DFT results

Calculations on the (10-10) surface of ThNF in R-3m (3.4 Å film) with r²SCAN yield an electron affinity χ of 3.4 eV.

Calculations on an orthorhombic RbPS3(110) slab in Immm (film 5.4 angstroms in thickness) with r²SCAN yield an electron affinity χ of 3.1 eV.

Calculations on a rhombohedral InSnI3(11-20) slab in R-3 (film 8.0 angstroms in thickness) with LDA yield an electron affinity χ of 3.8 eV.

Calculations on a (010) film of La2OS2 (about 8 Å thick (on the ordered crystal's own axes), with Te for the outermost S) with HSE06 yield an electron affinity χ of 3.4 eV.

Calculations on an orthorhombic MgSnN2(100) slab in Pna2_1 (film 5.9 angstroms in thickness) with LDA yield an electron affinity χ of 4.3 eV.

With r²SCAN, we obtain for a hexagonal Y2LuScO6(11-20) slab in P-6m2 (film 3.6 angstroms in thickness) an electron affinity χ of 1.8 eV.

Calculations on a sheet of BiSb3Se4Te2 with PBEsol yield an electron affinity χ of 4.7 eV.

Calculations on As substituting for O (1-fold site) in a sheet of ZrW2O8 (1 in 24) with optPBE-vdW (remark: doubtful) yield an electron affinity χ of 6.5 eV.

Calculations on a sheet of RaGa2Br6 in R3 (2 layers) with r2SCAN+D3(BJ) (remark: doubtful) yield an electron affinity χ of 3.3 eV.

Calculations on the (110) surface of CsAgS3 in C2/c (10.3 Å film) with HSE06 (remark: doubtful: a label or description may not fit the structure that was computed) yield an electron affinity χ of 2.8 eV.

Calculations on a sheet of LaI3 in Cmcm (2 layers) with r2SCAN+D3(BJ) yield an electron affinity χ of 3.9 eV.

With HSE06, we obtain for a rhombohedral CdInPS(11-20) slab in R3m (film 6.2 angstroms in thickness) an electron affinity χ of 3.8 eV.

Calculations on a sheet of 3R-WS2 in R3m (4 layers) with r2SCAN+rVV10 (remark: doubtful) yield an electron affinity χ of 4.2 eV.

With HSE06@PBE, we obtain for the (010) surface of InGa3P2As2 in Cm (4.0 Å film) an electron affinity χ of 3.4 eV.

With N12, we obtain for a monoclinic Ba5Bi2O2(010) slab in C2/m (film 5.5 angstroms in thickness) an electron affinity χ of 1.7 eV.

Calculations on the (010) surface of ScIn4N5 in Cm (5.3 Å film) with r2SCAN+D3(BJ)-ATM yield an electron affinity χ of 4.0 eV.

Calculations on a 2D sheet of rhombohedral TaVMo2O11 in R3m (1-layer slab) with HSE06+D3 (remark: doubtful) yield an electron affinity χ of 7.3 eV.

Calculations on the (11-20) surface of B3P2As in P3m1 (9.8 Å film) with PBEsol yield an electron affinity χ of 5.1 eV.

With HSE06, we obtain for an orthorhombic TlNiO3(100) slab in Pnma (film 5.3 angstroms in thickness) an electron affinity χ of 5.7 eV.

Calculations on the (010) surface of LiFeAl2O6 in C2/m (16.8 Å film) with r²SCAN (remark: not the ground state) yield an electron affinity χ of 5.5 eV.

Calculations on a 2D sheet of tetragonal SrBiSe2F in P4/nmm (1-layer slab) with vdW-DF-C09 yield an electron affinity χ of 4.6 eV.

Calculations on a monoclinic AgMnO4(010) slab in P2_1/c (film 8.3 angstroms in thickness) with r2SCAN+rVV10 yield an electron affinity χ of 5.7 eV.

Calculations on a rhombohedral Na5HCl4(11-20) slab in R-3m (film 7.8 angstroms in thickness) with HSE06 yield an electron affinity χ of 1.4 eV.

With HSE06, we obtain for a trigonal RbFeMo2O8(10-10) slab in P-3 (film 14.8 angstroms in thickness) (remark: not the ground state) an electron affinity χ of 4.0 eV.